Simulation summary

the reaction SiF4* → SiF3* + F* on Si-terminated tetragonal WSi2(112)
functional: rev-vdW-DF2
remark: DFT didn't follow the whole path
Si–F distance in the transition state, breaking bond: 1.84 Å
ν_imag of the transition state (magnitude, slab frozen): 94 cm^-1
Bader charge on the adsorbate in the transition state (net): -0.67 e
zero-point vibrational energy correction to the forward reaction barrier: -0.05 eV

SiF4* dissociation to SiF3* + F* at the (110) surface of molybdenum
functional: rev-vdW-DF2
remark: the saddle is mainly another motion than the bond's breaking
Si–F distance in the transition state, breaking bond: 1.62 Å
ν_imag of the transition state (magnitude, slab frozen): 81 cm^-1
Bader charge on the adsorbate in the transition state (net): -0.36 e
zero-point vibrational energy correction to the forward reaction barrier: -0.03 eV